First-principles data

vdW-DF3-opt2 predicts that Nb₃Se₂Te₄ (#187) has a V/N of 25.9 Å^3/atom.